Calculated properties

Formula; Space group; Functional; Result
Ba3Cd2As4; C2/m; r2SCAN+rVV10; "number of 4p electrons per arsenic atom in filled states 4.6; barycentre of the filled part of the As 4p band referenced to the Fermi energy -2.13 eV"
La3Rh4As4; Immm; DFT (r2SCAN); "number of 5d electrons per lanthanum atom in filled states 2.1; barycentre of the filled part of the La 5d band referenced to the Fermi energy -2.80 eV; number of 4f electrons per lanthanum atom in filled states 0.2; barycentre of the filled part of the La 4f band referenced to the Fermi energy -1.88 eV; number of 4d electrons per rhodium atom in filled states 8.3; barycentre of the filled part of the Rh 4d band referenced to the Fermi energy -2.70 eV"
Sc₃MgN (scandium magnesium nitride); Pm, #6; DFT (r2SCAN); "number of 3d electrons per scandium atom in filled states 1.8; barycentre of the filled part of the Sc 3d band referenced to the Fermi energy -1.57 eV; number of 2p electrons per nitrogen atom in filled states 4.2; barycentre of the filled part of the N 2p band referenced to the Fermi energy -4.27 eV"
intermetallic La₆PdGa₃; Pnnm, #58; DFT (r2SCAN); "number of 5d electrons per lanthanum atom in filled states 2.2; barycentre of the filled part of the La 5d band referenced to the Fermi energy -1.52 eV; number of 4f electrons per lanthanum atom in filled states 0.2; barycentre of the filled part of the La 4f band referenced to the Fermi energy -1.10 eV; number of 4d electrons per palladium atom in filled states 9.1; barycentre of the filled part of the Pd 4d band referenced to the Fermi energy -3.63 eV"
V₃Sb₄ (vanadium antimonide); C2/m, #12; DFT (r2SCAN); "number of 3d electrons per vanadium atom in filled states 4.0; barycentre of the filled part of the V 3d band referenced to the Fermi energy -1.81 eV; number of 5s electrons per antimony atom in filled states 1.7; barycentre of the filled part of the Sb 5s band referenced to the Fermi energy -9.93 eV; number of 5p electrons per antimony atom in filled states 3.5; barycentre of the filled part of the Sb 5p band referenced to the Fermi energy -3.55 eV"
intermetallic Sc₃Cu₂Ga₉; Immm, #71; DFT (r2SCAN); "number of 4p electrons per gallium atom in filled states 2.3; barycentre of the filled part of the Ga 4p band referenced to the Fermi energy -4.03 eV"
Rb₄GeWSe₆; P1, #1; r2SCAN+rVV10; "number of 4p electrons per rubidium atom in filled states 6.0; occupied Rb 4p band center relative to the valence band maximum -11.22 eV; number of 4s electrons per germanium atom in filled states 1.5; occupied Ge 4s band center relative to the valence band maximum -8.27 eV; number of 4p electrons per germanium atom in filled states 2.2; number of 5d electrons per tungsten atom in filled states 4.8"
Ag6InGa8; R-3; DFT (r2SCAN); "number of 4d electrons per silver atom in filled states 9.8; barycentre of the filled part of the Ag 4d band referenced to the Fermi energy -5.26 eV; number of 5s electrons per indium atom in filled states 1.4; barycentre of the filled part of the In 5s band referenced to the Fermi energy -5.02 eV; number of 5p electrons per indium atom in filled states 1.8; barycentre of the filled part of the In 5p band referenced to the Fermi energy -3.45 eV"
C₁₈H₁₂BeN₂O₂S₂; Aea2, #41; r2SCAN+rVV10; "number of 2p electrons per oxygen atom in filled states 4.8; occupied O 2p band center relative to the valence band maximum -3.95 eV; number of 3p electrons per sulfur atom in filled states 3.7; occupied S 3p band center relative to the valence band maximum -4.15 eV"
Fr2KZnF6; Fm-3m; DFT (r2SCAN); "number of 3p electrons per potassium atom in filled states 6.0; barycentre of the filled part of the K 3p band referenced to the Fermi energy -10.45 eV; number of 3d electrons per zinc atom in filled states 9.7; barycentre of the filled part of the Zn 3d band referenced to the Fermi energy -4.57 eV; number of 2p electrons per fluorine atom in filled states 5.7; barycentre of the filled part of the F 2p band referenced to the Fermi energy -1.64 eV"
intermetallic La₃Sn₄; Cmcm, #63; DFT (r2SCAN); "number of 5d electrons per lanthanum atom in filled states 2.1; barycentre of the filled part of the La 5d band referenced to the Fermi energy -1.71 eV; number of 4f electrons per lanthanum atom in filled states 0.1; barycentre of the filled part of the La 4f band referenced to the Fermi energy -1.25 eV; number of 5s electrons per tin atom in filled states 1.4; barycentre of the filled part of the Sn 5s band referenced to the Fermi energy -7.03 eV"
Mn₂ZnGe (manganese zinc germanide); P4/mmm, #123; DFT (r2SCAN); "number of 3d electrons per manganese atom in filled states 5.8; barycentre of the filled part of the Mn 3d band referenced to the Fermi energy -2.64 eV; number of 3d electrons per zinc atom in filled states 9.9; barycentre of the filled part of the Zn 3d band referenced to the Fermi energy -7.70 eV; number of 4s electrons per germanium atom in filled states 1.6; barycentre of the filled part of the Ge 4s band referenced to the Fermi energy -9.44 eV"
Rb₅Te₂Cl₂; Cmce, #64; r2SCAN+rVV10; "number of 3p electrons per chlorine atom in filled states 5.8; occupied Cl 3p band center relative to the valence band maximum -3.81 eV"
Y₄Si₂O₇S₃; I4₁/amd, #141; DFT (r2SCAN); "number of 4d electrons per yttrium atom in filled states 1.4; occupied Y 4d band center relative to the valence band maximum -3.92 eV; number of 3p electrons per silicon atom in filled states 0.9; occupied Si 3p band center relative to the valence band maximum -6.30 eV; number of 2p electrons per oxygen atom in filled states 5.0; occupied O 2p band center relative to the valence band maximum -4.68 eV"
VCoRhZn; F-43m; DFT (r2SCAN); "number of 3d electrons per vanadium atom in filled states 3.9; barycentre of the filled part of the V 3d band referenced to the Fermi energy -2.45 eV; number of 3d electrons per cobalt atom in filled states 7.8; barycentre of the filled part of the Co 3d band referenced to the Fermi energy -2.42 eV; number of 4d electrons per rhodium atom in filled states 8.4; barycentre of the filled part of the Rh 4d band referenced to the Fermi energy -3.37 eV"
intermetallic MnIr₃Al₄; Pmmm, #47; DFT (r2SCAN); "number of 3d electrons per manganese atom in filled states 5.8; barycentre of the filled part of the Mn 3d band referenced to the Fermi energy -2.73 eV; number of 5d electrons per iridium atom in filled states 8.2; barycentre of the filled part of the Ir 5d band referenced to the Fermi energy -3.88 eV; number of 3p electrons per aluminum atom in filled states 2.2; barycentre of the filled part of the Al 3p band referenced to the Fermi energy -5.11 eV"